Simulation summary

Calculations on Nb substituting for Zr in ZrSe2 [P21/c] (25% Nb) with r2SCANh (remark: doubtful) yield a calculated widest band gap in the vicinity of the Fermi level of 0.814 eV and a calculated electronic gap between occupied and empty levels of 0.814 eV. Experimentally, undoped ZrSe2 (1T, P-3m1) has a band gap of 1.1 eV.
Calculations on a (0001) film of CO2 (about 8 Å thick) with PW91 yield a calculated band gap of 5.4 eV.